Simulation summary

HBr adsorbed on TiN(111), with a full layer of O in the places of the next N, and H on one O in three, coverage 1.08 per nm², intact
functional: r2SCAN+rVV10
remark: an idealized termination; at best metastable, as a reacted form is lower in r2SCAN+rVV10
shortest hydrogen bond donated by surface O-H groups, H···Br distance: 2.72 Å
maximum change in Br–H bond length upon adsorption: 0.007 Å

a shorted capacitor of wurtzite Al0.67Sc0.33N (0001) between Pt(001) electrodes, 8 cation planes thick, ordered alloy with zigzag chains of the rarer cation, fcc Pt strained to fit the film, abrupt single-domain model, at the interface that the polarization points away from
functional: r2SCAN+rVV10
remark: not checked against measurements; the electrode is strained by up to 5.8%
film–electrode spacing, measured from the outermost cations to the first electrode plane: 2.47 Å
buckling of the first electrode layer: 0.57 Å
area-normalized Bader charge of the adjacent half-electrode: 0.50 e/nm²
mean Bader charge q_Bader of the film's outermost N: -1.81 e
height of the film's outermost N atom relative to its last cation plane: 0.63 Å

MoNiP8 [P-31c, no. 163], r2SCAN structure
functional: HSE06 + Boltzmann transport with a constant mean free path
remark: not checked against measurements; its Fermi surface is small, so slight doping could change this greatly; this method found a gap on its coarse mesh, which may be false
orbital MR (B ⊥ I, Bλ = 100 T nm, three-axis average): 12 %
orbital MR (B ⊥ I, Bλ = 1000 T nm, three-axis average): 410 %
relative resistivity change from orbital motion in a longitudinal magnetic field, averaged over three axes at Bℓ = 100 T nm: 7.6 %
relative resistivity change from orbital motion in a longitudinal magnetic field, averaged over three axes at Bℓ = 1000 T nm: 83 %

NiAs-type NiBi [P63/mmc]
functional: PBEsol
remark: not checked against measurements
ballistic-limit conductance per cross-sectional area, current crossing the (0001) plane: 0.785 ×10¹⁵ S/m²
ballistic-limit conductance per cross-sectional area, current crossing the (10-10) plane: 0.903 ×10¹⁵ S/m²
ballistic-limit conductance per cross-sectional area, current crossing the (11-20) plane: 0.925 ×10¹⁵ S/m²
ballistic-limit conductance per cross-sectional area, current crossing the (10-11) plane: 0.859 ×10¹⁵ S/m²
mean ballistic G/A, averaged over all planes: 0.858 ×10¹⁵ S/m²

BPSG with an atomic ratio B:P:Si = 3:2:14 (modeled as Si28B6P4O75), reaction Si-O + H2 → Si-H + H-O of one molecule with one Si-O bond, at one 1.61 Å bond picked for a low transition state, with the attacked Si bonded to 4 O, and the leaving O to 2 Si at an angle of 149° to the bond
functional: PBE0-D3(BJ) on r2SCAN+rVV10 geometries
remark: the same calculation in r2SCAN+rVV10 missed its lab check on reaction energies; the glass is a bond-switching model
reaction energy relative to the gas-phase molecule and the pristine glass (negative = exothermic): 0.75 eV

isolated neutral Sn–Hg diatomic system, lowest electronic state found, spin-unrestricted
functional: scalar-relativistic r2SCAN
mean-square total spin ⟨S²⟩ at a distance of 1.5 Å: 2.01
mean-square total spin ⟨S²⟩ at a distance of 1.6 Å: 2.01
mean-square total spin ⟨S²⟩ at a distance of 1.8 Å: 2.01
mean-square total spin ⟨S²⟩ at a distance of 2 Å: 2.01
mean-square total spin ⟨S²⟩ at a distance of 2.2 Å: 2.01
mean-square total spin ⟨S²⟩ at a distance of 2.4 Å: 2.01

(0001) face of beta-Si3N4 bearing 6.0 NH2 and 6.0 NH species per square nanometre, F atom (in F2Si; bonded to Si; one of 2 alike) of reacted SiF2 (turned into F2H2NSi (with NH2 from the slab, on Si)), coverage 0.67 per nm²
functional: r2SCAN on r2SCAN+rVV10 geometries
remark: other products may be lower
ground-state Bader charge of F: -0.86 e
Bader charge of F with the core hole (hole charge included): -0.03 e
ΔN_Bader of the adsorbate (core-hole state minus ground state, overestimates charge transfer): 0.46
range (max − min) of F 1s shifts over like atoms in the initial-state approximation: 0.08 eV

methyl-terminated OSG (SiCOH) with Me/Si ≈ 0.33 (Si30C10O55H30 cell), one NO molecule, at one cell's bottleneck, centred 1.66 Å from the nearest atom of the undisturbed glass, closest contact N to H 2.18 Å
functional: PBE0-D3(BJ) on r2SCAN+rVV10 geometries
remark: not checked against measurements; the glass is a bond-switching model; the search can miss sites where the gas takes an electron or reacts; the barrier is only a lower bound for its path; the top is approximate, as no saddle converged
Ea for permeation (highest transition state on the easiest route through the glass vs. the free gas): 0.41 eV
diffusion activation energy ED (maximum along the most favourable pathway through the glass, measured from the most stable site): 0.65 eV

bare platinum(111), inhibitor layer of butanal (bound by butanal → C4H7O* + ½ H2), 1.67 nm² cell
functional: optB88-vdW//r2SCAN+rVV10
remark: r2SCAN+rVV10 missed its lab check on layers' densities and losses
differential reaction energy per molecule between coverages of 0 and 0.6 nm⁻²: -1.22 eV
differential reaction energy per molecule between coverages of 0.6 and 1.2 nm⁻²: -1.22 eV
differential reaction energy per molecule between coverages of 1.2 and 1.8 nm⁻²: -1.26 eV
differential reaction energy per molecule between coverages of 1.8 and 2.4 nm⁻²: -1.25 eV
differential reaction energy per molecule between coverages of 2.4 and 3.6 nm⁻²: -1.37 eV
differential reaction energy per molecule between coverages of 3.6 and 4.2 nm⁻²: -1.38 eV

N on O's site in amorphous In-Ga oxide (In:Ga = 1:5), at an O site originally bonded to Ga at 1.83 Å, Ga at 1.85 Å, In at 2.13 Å, Fermi level at the conduction band minimum, against ½N2 and ½O2
functional: r2SCAN
remark: a learned potential made the glass; not checked against measurements, and a related check on crystals missed; one site in one model
energy required to form the defect in charge state +1: 6.10 eV
energy required to form the defect in charge state -1: 3.81 eV

Cl impurity at the bcc-Mo Σ13(510)[001] STGB, one solute atom per 0.76 nm²
functional: RPBE
remark: the same calculation in r2SCAN missed its lab check
segregation energy at the preferred site with respect to the substitutional position in bulk Mo (negative = exothermic): -2.27 eV

capacitor at V = 0 (film: wurtzite Al0.67Sc0.33N (0001), both electrodes: TiN (111) with Ti termination), 8 cation planes thick, ordered alloy with zigzag chains of the rarer cation, rock-salt TiN strained to fit the film, abrupt single-domain model, with 1 N added for each outermost cation at its top interface, polarized toward the top interface, planes counted from the interface that the polarization points away from
functional: r2SCAN+rVV10
remark: not checked against measurements; the electrode is strained by up to 5.6%
electronic density of states D(EF) in cation layer 7: 0.0054 per eV per cation
electronic density of states D(EF) in cation layer 8: 0.010 per eV per cation

amorphous In-Zn-O with In:Zn = 1:3, O atom (bonded to 2 In and 2 Zn; 2.84 Å from the defect) at interstitial H (charge +1; as a hydroxyl; nearest metals Zn at 2.1 Å, Zn at 2.4 Å, In at 2.6 Å, In at 2.7 Å and Zn at 2.7 Å)
functional: LAK on r2SCAN geometries
remark: such values missed their lab check; a learned potential made the glass; includes a lasting rearrangement of the glass; the sign means little, as η is near 1
nuclear quadrupole coupling constant C_Q of ¹⁷O: 1.36 MHz

5-layer stack of WS2 in AbA BcB CaC AcA CbC stacking, sites lettered from the bottom, anions in capitals
functional: optB86b-vdW
remark: not checked against measurements
energy of the valence band top measured from the vacuum level above: -5.401 eV
energy of the conduction band bottom with the top-side vacuum level set to zero: -4.306 eV

clean (0001) surface of cobalt, O atom (in Cl2MoO; bonded to Mo, and to 2 Co of the surface) of reacted MoOCl4 (split into Cl2MoO (on Co) and 2 × Cl (on Co)), coverage 1.19 per nm²
functional: r2SCAN ΔSCF on r2SCAN+rVV10 geometries
remark: its lab check passed, but had no case like this; other products may be lower
O 1s XPS peak position on a Fermi-referenced binding-energy scale calibrated with one measured line: 530.59 eV

alpha-Al2O3, oxygen-oxygen pair (O_i–O_i), in its lowest form at each charge
functional: HSE06
remark: not checked against measurements
Ω_rel for q = +1 with EF at the valence-band maximum: 20.2 Å^3
V_rel (q = +1, EF = CBM): 28.4 Å^3

vacant O site with NH introduced, near the interface of amorphous Al2O3 on amorphous InGaZnO4, 1.5 Å into the amorphous InGaZnO4 from interface 1
functional: HSE06
remark: one site in one model
total spin moment in charge state +3: 1 μ_B
largest Hirshfeld-projected spin on any one atom, an N atom, charge state +3: 0.47 μ_B

NaTl [Cmcm], r2SCAN structure, axes c < b < a
functional: LAK + Boltzmann transport with a constant mean free path
remark: the same calculation in r2SCAN missed its lab check; a component's sign depends on the scattering that is assumed; so anisotropic that a polycrystal's value can lie far from the mean
low-field ordinary Hall constant at 295 K for a field applied along the a direction (positive if hole-like): 1.64 ×10⁻¹⁰ m³/C
ordinary RH (B ∥ b, B → 0, 295 K): -4.58 ×10⁻¹⁰ m³/C
ordinary Hall resistivity per unit field ρH/B at 295 K for weak B along c (negative for electron-like conduction): 1.43 ×10⁻¹⁰ m³/C
direction-averaged ordinary low-field Hall coefficient RH at 295 K (negative for electrons): -0.505 ×10⁻¹⁰ m³/C

Si, bismuth-silicon pair (Bi_Si–Si_i), charge -1, Cs symmetry, atom: the defect's Si, with 4 Si and 1 Bi as neighbours
functional: RPBE at r2SCAN's lattice
remark: further local modes may be missing
Einstein frequency along the stiffest axis (all other atoms fixed, 64-site supercell, single k-point): 368 1/cm

RbAgF3 [I4/mcm, no. 140], r2SCAN structure
functional: r2SCAN + Boltzmann transport with a constant relaxation time
remark: this method missed its lab check on Hall coefficients for a constant mean free path; the mean Hall coefficient's sign depends on the scattering that is assumed
low-field ordinary Hall constant at 295 K for a field applied along the a direction (positive if hole-like): 1.84 ×10⁻¹⁰ m³/C
ordinary Hall resistivity per unit field ρH/B at 295 K for weak B along c (negative for electron-like conduction): 8.03 ×10⁻¹⁰ m³/C
direction-averaged ordinary low-field Hall coefficient RH at 295 K (negative for electrons): 3.90 ×10⁻¹⁰ m³/C

interstitially incorporated Ru in amorphous TiN, relaxed from the largest voids, mean over sites
functional: PBEsol on r2SCAN geometries
remark: not checked against measurements; a learned potential made the glass; the glass settled further at some sites
solution energy referenced to bulk Ru: 0.75 eV

Si0.5Ge0.5(100)-(2×1) at 1 ML H coverage (one H on each dimer atom), band of the Ge-H stretch of GeH bonded to Ge and two Si (one mode per cell) at the reacting site after the step Si-H* + Hf(NMe2)4 → Si-Hf(NMe2)3* + HNMe2, 1.2 nm² cell
functional: PBEsol
remark: one random arrangement of the alloy; the product may have lower forms
harmonic wavenumber: 1978 1/cm

gaseous ZrCl2(OMe)2⁺, doublet, cation of: dichlorodimethoxozirconium
functional: ωB97X-D3(BJ)
net Hirshfeld charge on the Zr atom: 0.85 e
Hirshfeld (stockholder) charge of each Cl atom: -0.11 e
lowest Hirshfeld group charge among the methoxy ligands: -0.01 e
most positive Hirshfeld fragment charge of a methoxo (OCH₃) ligand: 0.39 e
Zr Hirshfeld spin population: 0.01
Hirshfeld spin population on each Cl atom: 0.01

polar orthorhombic (Pca21) ZrO2 with Ti on 6.25% of the cation sites, (001) film at +2% biaxial strain, one quasi-random Zr30Ti2O64 cell, single domain, axis 1 the long one and 3 along the polarization as counted from fluorite
functional: r2SCAN+rVV10
remark: not checked against measurements
d33,f (clamped film, out-of-plane): -6.68 pm/V

amorphous SiO2 slab bearing 4.1 OH per square nanometer of surface, band of the bend of CH bonded to two C (the 6th highest in wavenumber of 6 such; one mode per cell) at the reacting site after the step O-H* + SiPh(OMe)3 → O-SiPh(OMe)2* + MeOH, 1.5 nm² cell
functional: PBEsol
remark: not checked against measurements; one small patch, and a learned potential made the glass; the product may have lower forms; rough, from few k-points
sum of the two in-plane components of the infrared intensity per cell: 0.2 km/mol

F on an interstitial site at the (211) twin boundary in C11b-structured WSi2, one solute atom per 0.85 nm²
functional: PBEsol
remark: not checked against measurements
E_seg at the most stable site, relative to a bulk WSi2 interstitial site (negative = bound): -3.08 eV

HfSi2 [Cmcm, no. 63], decohesion between adjacent (010) planes, C49 structure, axes c < a < b, cut between atomic planes 1.55 Å apart, with Si outermost on both sides
functional: r2SCAN+rVV10 on r2SCAN geometries
remark: not checked against measurements
relaxed cleavage energy (sum over both faces, 1×1 cell): 4.16 J/m²
unrelaxed work of separation (both surfaces combined): 4.28 J/m²
critical stress σc for rigid cleavage, estimated at the r²SCAN peak-stress opening: 29.7 GPa

the aqueous cleavage of the Ge-Ge bond of Ge(GeH3)(OH)2-GeH3 (a cluster model of germanium) by water (helped by NH3), 3 further explicit waters, etchant at 1 mol/L, associative path
functional: B3LYP-D4/C-PCM
remark: this method missed its lab check; ωB97M-V's barriers for Ge and SiGe are far above those from measured etch rates
Gibbs free energy rise ΔG (25 °C, between the two barrier-defining points of ωB97M-V): 102.1 kJ mol⁻¹

Ti in place of one Si atom 3.3 Å below the Ni/Si-terminated NiSi(010) surface, axes b < a < c
functional: rev-vdW-DF2
h_Ti above the clean-surface top atomic plane: -3.18 Å
Ti displacement from the ideal lattice site: 0.38 Å
d_min(Ti–Ni): 2.40 Å
d_min(Ti–Si): 2.75 Å
Bader effective charge of Ti: 1.30 e
largest shift in a host atom's position: 0.45 Å

gas-phase GeCl(NH2) fragmentation yielding GeCl and NH2
functional: PBE0-D3(BJ)//ωB97X-D3(BJ)
remark: not checked against measurements
ΔE_diss(0 K): 3.68 eV

gaseous Ir(MeCp)2⁺, singlet, cation of: bis(methylcyclopentadienyl)iridium
functional: ωB97X-D3(BJ)
net Hirshfeld charge on the Ir atom: 0.26 e
Hirshfeld charge on each methylcyclopentadienyl ligand: 0.37 e

(0001) face of bare ruthenium, ordered monolayer of the amine C6H7N (R-NH2 → RNH2*, R = phenyl)
functional: rev-vdW-DF2
remark: not checked against measurements; a small difference, which magnifies errors
ΔE_rxn per additional molecule for a coverage change from 3.17 to 3.97 nm⁻² (exothermic if negative): -0.8 eV